DFT results

When Hf₂Ga₂Al(100) surface in #43 (slab thickness = 11.6 Å) is calculated with HSE06 (remark: doubtful: it includes the strain energy of another functional's geometry), the surface formation energy is 1.8 J/m².

When MgZrNi₂Bi₂(110) surface in #122 (slab thickness = 6.6 Å) is calculated with PBEsol, the surface formation energy is 1.3 J/m².

We ran MACE-MPA-0 (machine-learned potential) on MnFe(101̄0) surface in #164 (slab thickness = 6.3 Å) and found that its surface formation energy is 3.0 J/m².

When BaAgSF(100) surface in #129 (slab thickness = 4.2 Å) is calculated with AM05 (remark: doubtful: it includes the strain energy of another functional's geometry), the surface formation energy is 0.6 J/m².

We ran HSE06 on BaMo₂F₈(010) surface in #71 (slab thickness = 4.2 Å) (remark: not the ground state) and found that its surface formation energy is 0.1 J/m².

When the (100) surface of HfFe4Ge2 in P42/mnm (10.4 Å film) is calculated with SevenNet-l3i5 (machine-learned potential), the surface formation energy is 1.4 J/m².

We ran r2SCAN+SOC on the (100) surface of WMoIrAg in Pmma (8.9 Å film) (remark: doubtful: it includes the strain energy of another functional's geometry) and found that its surface formation energy is 2.2 J/m².

We ran PET-MAD-S 1.6 (machine-learned potential) on wurtzite boron phosphide(101̄0) surface in #186 (slab thickness = 13.8 Å) and found that its surface formation energy is 1.7 J/m².

When MgRh₃In₂(110) surface in #123 (slab thickness = 6.7 Å) is calculated with PBEsol, the surface formation energy is 1.6 J/m².

We ran HSE06 on Nb₂B₃(001) surface in #63 (slab thickness = 7.8 Å) (remark: doubtful: it includes the strain energy of another functional's geometry) and found that its surface formation energy is 3.3 J/m².

We ran SevenNet-l3i5 (machine-learned potential) on Ti₃Ta₂C₄(001) surface in #12 (slab thickness = 13.0 Å) and found that its surface formation energy is 2.1 J/m².

We ran PBEsol on the (10-11) surface of Ce3Rh2 in R-3 (13.4 Å film) and found that its surface formation energy is 1.1 J/m².